## WTiZnBa₃O₉ [P3m1, no. 156]
r²SCANh results
εs: 35.0

## Lu₃BO₆ [Cmc2₁, no. 36]
HSE results
theoretical minimum direct band gap: 6.35 eV
volumetric mass density: 9.07 g/cm^3
formation energy with respect to competing phases: 77 meV atom⁻¹